DFT-r2SCAN predicts that Ga$_3$Al$_5$N$_7$As (space group #156) has a density of states within about 0.4 eV of the Fermi energy of 0.066 states/eV per atom. DFT-r2SCAN predicts that Co$_3$Ni$_3$Ge$_2$Si$_4$ (space group #6) (+3.38% shear strain between [100] and [010]) has a density of states within about 0.4 eV of the Fermi energy of 0.497 states/eV per atom, a strain energy per atom of 5.011 meV/atom and a shear component of the stress tensor of 4.070 GPa. MS0 predicts that 4H(b)-TaSe$_2$ (-2.4% uniaxial strain along [11-20]) has a density of states within about 0.4 eV of the Fermi energy of 0.521 states/eV per atom. DFT-r2SCAN gives Ag$_9$Cu$_3$Sn$_4$ (space group #6) a density of states within about 0.4 eV of the Fermi energy of 0.234 states/eV per atom. DFT-r2SCAN predicts that MgMnCu$_4$Zn$_2$ (space group #123) (+3% biaxial strain in the (100) plane) has a density of states within about 0.4 eV of the Fermi energy of 0.299 states/eV per atom and a maximum site-projected spin moment of 3.989 μB. DFT-r2SCAN gives IrIn2 (space group Fddd) (-1.5% uniaxial strain along [100]) a density of states within about 0.4 eV of the Fermi energy of 0.490 states/eV per atom, a strain energy per atom of 1.940 meV/atom and a stress along the uniaxial loading direction (positive for tension) of -1.968 GPa. DFT-PBEsol gives InLiO (space group Pmmm) (at 2.5 GPa) a density of states within about 0.4 eV of the Fermi energy of 0.164 states/eV per atom. DFT-r2SCAN gives ordered RhAl$_{1.5}$In$_{1.5}$ (space group #26) (at 6 GPa) a density of states within about 0.4 eV of the Fermi energy of 0.326 states/eV per atom. DFT-PBEsol gives CuRh$_5$Al$_9$ (space group #146) (at 9 GPa) a density of states within about 0.4 eV of the Fermi energy of 0.414 states/eV per atom. LDA (VWN) predicts that Ta$_2$Ir$_5$RuGe$_4$ (space group #139) has a density of states within about 0.4 eV of the Fermi energy of 0.449 states/eV per atom. DFT (LDA) predicts that Pd$_2$AsTe$_3$ (space group #164) has a density of states within about 0.4 eV of the Fermi energy of 0.450 states/eV per atom. N12 gives MgIr$_2$O$_6$ (space group #65) a density of states within about 0.4 eV of the Fermi energy of 0.507 states/eV per atom and an energy relative to the P42/mnm ordering of 27.42 meV/atom. LDA (VWN) gives Mg$_2$GdCu (space group #139) (on the lattice of Mg2GdAg) a density of states within about 0.4 eV of the Fermi energy of 1.320 states/eV per atom and a maximum site-projected spin moment of 7.058 μB. DFT-PBEsol gives LaY$_5$As$_6$ (space group #12) (+1% biaxial strain in the (010) plane) a density of states within about 0.4 eV of the Fermi energy of 0.138 states/eV per atom, a strain energy per atom of 2.283 meV/atom and an average in-plane normal stress (+ tensile, − compressive) of 1.514 GPa. SOGGA11 gives V$_3$MoGe$_8$ (space group #71) a density of states within about 0.4 eV of the Fermi energy of 0.438 states/eV per atom. DFT-PBEsol gives CoCu$_4$Ti$_7$ (space group #35) (on the lattice of CoCu4Al7) a density of states within about 0.4 eV of the Fermi energy of 1.259 states/eV per atom. v2-sregTM gives TiNbMo$_2$N$_4$ (space group #164) (remark: doubtful: the average over energy may be far from the value at the Fermi level itself, and can even change the other way) a density of states within about 0.4 eV of the Fermi energy of 0.544 states/eV per atom. HSE06+D3(BJ) predicts that NbPt$_3$S$_3$Se$_5$ (space group #156) (+2.25% uniaxial strain along [0001], other dimensions held) has a density of states within about 0.4 eV of the Fermi energy of 0.232 states/eV per atom. DFT-PBEsol gives SrSe2 (space group Pnma) (remark: doubtful: the k-mesh, or the interpolation on it, may be too coarse) a density of states within about 0.4 eV of the Fermi energy of 0.049 states/eV per atom. WC gives NbAl$_2$Co (space group #139) (no spin) a density of states within about 0.4 eV of the Fermi energy of 1.146 states/eV per atom. DFT-PBEsol predicts that Cd3Zn8 (space group C2/m) has a density of states within about 0.4 eV of the Fermi energy of 0.285 states/eV per atom. mBEEF predicts that V8FeCoZn2 (space group I4/mmm) (remark: doubtful) has a density of states within about 0.4 eV of the Fermi energy of 0.929 states/eV per atom, a spin polarization around the Fermi energy of 11.62 % and a maximum site-projected spin moment of 1.655 μB. DFT-PBEsol gives BaIn2 (space group Imma) a density of states within about 0.4 eV of the Fermi energy of 0.327 states/eV per atom, a modulus of rigidity (Hill average) of 25.33 GPa, a VRH-averaged elastic modulus E of 61.62 GPa, a ν$_{VRH}$ of 0.216, a polycrystalline longitudinal elastic wave velocity v$_l$ of 3.277 km s⁻¹ and a transverse wave speed c$_T$ in a polycrystalline solid of 1.971 km s⁻¹. DFT-HSE06 predicts that CaHgGe (space group Pnma) has a density of states within about 0.4 eV of the Fermi energy of 0.166 states/eV per atom.